Calculated properties

polar orthorhombic (Pca21) HfO2 with Gd on 12.5% of the cation sites and compensating vacancies on 3.12% of the O sites, (001) film at 0% biaxial strain, one quasi-random Hf28Gd4O62 cell, uniform polarization reversal with oxygen crossing the cation planes, through Pbcm by r2SCAN+rVV10 (remark: not checked against measurements) -> polarization reversal barrier 179.6 meV per formula unit, ΔE(reversed − initial), same dopant site occupancy 26.7 meV per formula unit, P_sp (half the switching charge along c) 69.3 μC/cm²
polar orthorhombic (Pca21) HfO2 with La on 6.25% of the cation sites and Ta on 6.25% of the cation sites, (001) film at 0% biaxial strain, one quasi-random Hf28La2Ta2O64 cell, lowest unconstrained path found for polarization reversal in 32 formula units by DFT-PBEsol (remark: not checked against measurements) -> polarization reversal barrier 38.1 meV per formula unit